Simulation summary

compound  space group  case  theory  remark  result
KSrP  F-43m  -  LDA  -  cell volume per atom 31.6 Å^3/atom
Y2Rh2Cu  Immm  -  HSE06  -  theoretical Eg 0.00 eV
NbRh5  Cmmm  -  HSE06  without LO-TO splitting  ω_max(Γ) 264 cm⁻¹
KRbCrH5 (potassium rubidium chromium hydride)  No. 47  -  HISS  not the ground state; doubtful  electron band mass 0.81 mₑ
Cs2KZrOBr5  No. 107  -  r²SCAN+rVV10  -  cell volume per atom 34.2 Å^3/atom
Ba4FeCoO6 (barium iron cobalt oxide)  No. 12  -  PBEsol  -  aggregate compressional wave velocity VP 4.907 km/s; polycrystalline transverse sound velocity 2.588 km/s; Debye temperature (elastic) 340.2 K
Si2GeSn  No. 8  uniaxially strained by -0.5% along [010]  HSE12s  -  theoretical Eg 0.31 eV
Ca2MnO3 (calcium manganese oxide)  No. 164  -  r²SCAN+rVV10  -  cell volume per atom 12.6 Å^3/atom